First-principles data

normal Ge–Ge bond close to the interface between a nitrided GeO2 film and a (001)-oriented Ge substrate, 1.1 Å into the Ge from interface 2, total charge 0, reaction: among the atoms of Ge-Ge + NH3, a step that breaks Ge-N, Ge-Ge and N-H and forms Ge-H, Ge-H, Ge-O and Ge-N
functional: r²SCAN
remark: one path at one site in one model; a more direct path may be much lower; an end point may not be fully relaxed; more than one step, with one saddle converged; the path dips below its start; only H's modes are counted; not checked against measurements
ZPE correction to Ea,fwd with ordinary hydrogen (protium): -0.204 eV
ΔE_ZPE‡ (forward, D): -0.144 eV
ZPE correction to the reverse activation energy (H): -0.057 eV
ZPVE correction to the reverse reaction barrier with D: -0.040 eV
ΔZPE of reaction for H: -0.147 eV
zero-point energy correction to the reaction energy, with deuterium: -0.104 eV

unbroken Si-O bond near the SiO2-on-Si(001) interface, 0.5 Å into the Si from interface 1, total charge 0, reaction: Si-O + H2 → Si-H + H-O
functional: r²SCAN
remark: one path at one site in one model; only H's modes are counted; not checked against measurements
ZPE correction to Ea,fwd with ordinary hydrogen (protium): 0.003 eV
ΔE_ZPE‡ (forward, D): 0.002 eV
ZPE correction to the reverse activation energy (H): -0.144 eV
ZPVE correction to the reverse reaction barrier with D: -0.102 eV
ΔZPE of reaction for H: 0.147 eV
zero-point energy correction to the reaction energy, with deuterium: 0.104 eV

a regular O atom near the interface of Al2O3 on cation-terminated In0.5Ga0.5As(001), 0.8 Å into the amorphous Al2O3 from interface 2, the lower cation-terminated (001) face of In0.5Ga0.5As against Al2O3, total charge +1, reaction: H in a bond of the channel → H on the interface's O
functional: r²SCAN
remark: one path at one site in one model; the bonds that change differ from those named; the products have a lower arrangement; only H's modes are counted; not checked against measurements
ZPE correction to Ea,fwd with ordinary hydrogen (protium): -0.078 eV
ΔE_ZPE‡ (forward, D): -0.055 eV
ZPE correction to the reverse activation energy (H): -0.182 eV
ZPVE correction to the reverse reaction barrier with D: -0.129 eV
ΔZPE of reaction for H: 0.104 eV
zero-point energy correction to the reaction energy, with deuterium: 0.074 eV